MACE-MPA-0 (machine-learned potential) run on monoclinic Mn-Fe-Co-Pd compound MnFeCoPd8 (Cm) finished: shear modulus (Hill average) = 59.62 GPa, Young's modulus (Hill average) = 158.8 GPa, highest zone-centre vibration of the computed cell = 206.6 cm⁻¹, energy of mixing from Fe2CoPd8 and Mn2CoPd8 in the C2/m structure = 2.477 meV/atom, Poisson's ratio (Hill average) = 0.332, longitudinal speed of sound in a polycrystal = 4.761 km/s
SevenNet-l3i5 (machine-learned potential) run on monoclinic barium strontium bismuth oxide (BaSrBi4O12) (C2/m) finished: shear modulus (Hill average) = 28.58 GPa, Young's modulus (Hill average) = 74.46 GPa, highest zone-centre vibration of the computed cell = 587.5 cm⁻¹, energy of mixing from SrBi2O6 and BaBi2O6 in the P-31m structure = 5.456 meV/atom, Poisson's ratio (Hill average) = 0.303, longitudinal speed of sound in a polycrystal = 3.911 km/s
SevenNet-l3i5 (machine-learned potential) run on Zr4C2O (C2/m) finished: shear modulus (Hill average) = 77.70 GPa, Young's modulus (Hill average) = 203.3 GPa, Poisson's ratio (Hill average) = 0.308, longitudinal speed of sound in a polycrystal = 6.504 km/s, transverse speed of sound in a polycrystal = 3.424 km/s, elastic Debye temperature = 467.5 K
MACE-MPA-0 (machine-learned potential) run on orthorhombic scandium cobalt silicide (Sc2Co2Si) (Immm) finished: shear modulus (Hill average) = 43.69 GPa, Young's modulus (Hill average) = 116.3 GPa, Poisson's ratio (Hill average) = 0.332, longitudinal speed of sound in a polycrystal = 5.772 km/s, transverse speed of sound in a polycrystal = 2.898 km/s, elastic Debye temperature = 391.9 K
PET-OMAD-S+D3(BJ) (machine-learned potential) run on monoclinic HgLi2S3SnTe (Cm) finished: shear modulus (Hill average) = 13.79 GPa, Young's modulus (Hill average) = 37.09 GPa, highest zone-centre vibration of the computed cell = 431.7 cm⁻¹, Poisson's ratio (Hill average) = 0.345, longitudinal speed of sound in a polycrystal = 3.415 km/s, transverse speed of sound in a polycrystal = 1.662 km/s
MACE-MPA-0 (machine-learned potential) run on Co6Cu2AgAl6 (Fmmm) (remark: doubtful: it relaxed to a cell whose proportions differ from the given one's by over 8%) finished: shear modulus (Hill average) = 55.09 GPa, Young's modulus (Hill average) = 147.3 GPa, highest zone-centre vibration of the computed cell = 316.3 cm⁻¹, Poisson's ratio (Hill average) = 0.337, longitudinal speed of sound in a polycrystal = 5.805 km/s, transverse speed of sound in a polycrystal = 2.876 km/s
SevenNet-0 (machine-learned potential) run on trigonal GeO6WZn (P-31c) finished: shear modulus (Hill average) = 75.24 GPa, Young's modulus (Hill average) = 198.9 GPa, elastic constant C11 = 285.6 GPa, elastic constant C12 = 163.9 GPa, elastic constant C13 = 130.5 GPa, elastic constant C33 = 261.1 GPa
SevenNet-l3i5 (machine-learned potential) run on monoclinic C3Hf4LuN3Y (P2/m) finished: shear modulus (Hill average) = 131.9 GPa, Young's modulus (Hill average) = 325.7 GPa, highest zone-centre vibration of the computed cell = 639.6 cm⁻¹, energy of mixing from Y2Hf4C3N3 and Lu2Hf4C3N3 in the P2/m structure = 7.681 meV/atom, Poisson's ratio (Hill average) = 0.234, longitudinal speed of sound in a polycrystal = 5.808 km/s
PET-OMat-S (machine-learned potential) run on LaEu2Al6Ge6 (P-31m) finished: shear modulus (Hill average) = 30.60 GPa, Young's modulus (Hill average) = 78.43 GPa, highest zone-centre vibration of the computed cell = 282.3 cm⁻¹, energy of mixing from EuAl2Ge2 and LaAl2Ge2 in the P-3m1 structure = 2.231 meV/atom, Poisson's ratio (Hill average) = 0.281, longitudinal speed of sound in a polycrystal = 4.436 km/s
PET-OMat-S (machine-learned potential) run on orthorhombic Mn-Pt-Ni compound Mn2Pt6Ni (Fmmm) (remark: not the ground state) finished: shear modulus (Hill average) = 69.02 GPa, Young's modulus (Hill average) = 181.1 GPa, Poisson's ratio (Hill average) = 0.312, longitudinal speed of sound in a polycrystal = 3.862 km/s, transverse speed of sound in a polycrystal = 2.019 km/s, elastic Debye temperature = 275.2 K
PET-MAD-S 1.6 (machine-learned potential) run on monoclinic scandium telluride (Sc3Te4) (C2/m) finished: shear modulus (Hill average) = 27.45 GPa, Young's modulus (Hill average) = 69.19 GPa, Poisson's ratio (Hill average) = 0.260, longitudinal speed of sound in a polycrystal = 4.011 km/s, transverse speed of sound in a polycrystal = 2.283 km/s, elastic Debye temperature = 245.7 K
r²SCAN run on rhombohedral BiCsSTe (R3m) finished: shear modulus (Hill average) = 16.94 GPa, Young's modulus (Hill average) = 43.18 GPa, elastic constant C11 = 55.18 GPa, elastic constant C12 = 17.93 GPa, elastic constant C13 = 21.16 GPa, elastic constant C33 = 56.71 GPa